DFT results

With r2SCAN+rVV10, we obtain for the reaction H2O(g) → OH* + H* (dissociative adsorption) at two top atoms that surface each other across a trough (bare Si and bare Si) on H/Si(110) surface, H-covered everywhere but the reaction site (1.25 nm² surface cell) a bond distance of the new O-Si bond in the product state of 1.67 Å and a bond distance of the new H-Si bond in the product state of 1.49 Å.